Q: What does HSE06 + SOC give for electrons in ordered Ba₀.₅Sr₀.₅O (space group R3̄m, No. 166)?
A: The Seebeck coefficient S at T = 900 K and doping concentration 1e+18 cm⁻³ is -659 uV/K, the Seebeck coefficient S at T = 900 K and doping concentration 1e+19 cm⁻³ is -461 uV/K, the Seebeck coefficient S at T = 900 K and doping concentration 1e+20 cm⁻³ is -267 uV/K and the Seebeck coefficient S at T = 900 K and doping concentration 1e+21 cm⁻³ is -101 uV/K.

Q: What does HSE06 + SOC give for holes in MgAl2Te4 (space group I-4)?
A: The Seebeck coefficient S at T = 900 K and doping concentration 1e+18 cm⁻³ is 695 uV/K, the Seebeck coefficient S at T = 900 K and doping concentration 1e+19 cm⁻³ is 496 uV/K, the Seebeck coefficient S at T = 900 K and doping concentration 1e+20 cm⁻³ is 302 uV/K and the Seebeck coefficient S at T = 900 K and doping concentration 1e+21 cm⁻³ is 128 uV/K.

Q: What does r2SCAN + SOC give for electrons in LiBaZr₂F₁₁ (lithium barium zirconium fluoride) (space group I4/m, No. 87) (remark: The electrons are so heavy that they may hop rather than move in bands, which the calculation assumes)?
A: The Seebeck coefficient S at T = 900 K and doping concentration 1e+18 cm⁻³ is -891 uV/K, the Seebeck coefficient S at T = 900 K and doping concentration 1e+19 cm⁻³ is -692 uV/K, the Seebeck coefficient S at T = 900 K and doping concentration 1e+20 cm⁻³ is -494 uV/K and the Seebeck coefficient S at T = 900 K and doping concentration 1e+21 cm⁻³ is -298 uV/K.

Q: What does r2SCAN + SOC give for holes in samarium nitride (space group Fm3̄m, No. 225) (remark: The undoped crystal's own electrons and holes change the coefficient by 10 μV/K or more up to 10¹⁹ per cm³ at 300 K, up to 10²⁰ at 600 K and up to 10²⁰ at 900 K, and the second set's often at heavier doping and lower temperature too. Those values, of which some even have their sign reversed, hang on the gap, and on giving electrons and holes the same relaxation time. r2SCAN usually makes a gap too narrow. In the DFT code and without spin-orbit coupling, HSE06 gives these bands a gap of 0.65 eV)?
A: The Seebeck coefficient S at T = 900 K and doping concentration 1e+18 cm⁻³ is -56 uV/K, the Seebeck coefficient S at T = 900 K and doping concentration 1e+19 cm⁻³ is -28 uV/K, the Seebeck coefficient S at T = 900 K and doping concentration 1e+20 cm⁻³ is 200 uV/K and the Seebeck coefficient S at T = 900 K and doping concentration 1e+21 cm⁻³ is 177 uV/K.